Calculated properties

At the HSE06 level, the Ca-Co-Ni-Ga compound Ca4CoNi3Ga8 (space group No. 8) shows a formation energy from the elements of -0.44 eV atom⁻¹.
At the MACE-MPA-0 (machine-learned potential) level, V5RuGe2 (space group P-4m2) shows a formation energy from the elements of -0.36 eV atom⁻¹.
At the PBEsol level, NbV2P (space group Cmcm) shows a formation energy from the elements of -0.77 eV atom⁻¹.
According to PBEsol, Ni3Mo2CoGeSi5 (space group No. 99) has a formation energy from the elements of -0.36 eV atom⁻¹.
At the PBEsol level, La3GeN (space group Pm-3m) shows a formation energy from the elements of -0.97 eV atom⁻¹.
At the PBEsol level, Y3CuO6 (yttrium copper oxide) (space group No. 2) shows a formation energy from the elements of -2.88 eV atom⁻¹.
At the HSE06 level, CuVF6 (copper vanadium fluoride) (space group No. 148) shows a formation energy from the elements of -2.44 eV atom⁻¹.
At the SCAN level, GaRuCaBaO6 (space group No. 216) (remark: not the ground state; doubtful: it includes the strain energy of another functional's geometry) shows a formation energy from the elements of -2.27 eV atom⁻¹.
At the PET-OMat-S (machine-learned potential) level, Ti2PtNiSi2 (titanium platinum nickel silicide) (space group No. 160) shows a formation energy from the elements of -0.83 eV atom⁻¹.
According to MACE-MPA-0 (machine-learned potential), the Ni-Rh-Pt compound Ni3RhPt2 (space group No. 156) has a formation energy from the elements of 0.06 eV atom⁻¹.
According to r²SCAN+D3(BJ), La2Si2O7 (space group No. 4) has a formation energy from the elements of -3.35 eV atom⁻¹.
At the r²SCAN level, IrAlO4 (iridium aluminum oxide) (space group No. 109) shows a formation energy from the elements of -1.90 eV atom⁻¹.